Computed values

a-Al2O3/a-In3GaZn2O8 stack, Al atom (bonded to 4 O at 1.73 to 1.77 Å; 0.5 Å into the amorphous In3GaZn2O8 from the interface) in a stack | r2SCAN ΔSCF on HSE06 geometries (remark: atoms' shifts narrowly missed their lab check; one small model of the interface; the frozen core made Al's shifts 12% off in test molecules; includes this model's interface dipole) | core-level Al 2p binding-energy shift (relative to the mean line inside the amorphous Al2O3) -0.95 eV